[r2SCAN+D3] Mn5Si3-type Si₃Y₅: lattice parameter a = 8.419 Å, c-axis lattice parameter = 6.354 Å [measured: a = 8.42 Å]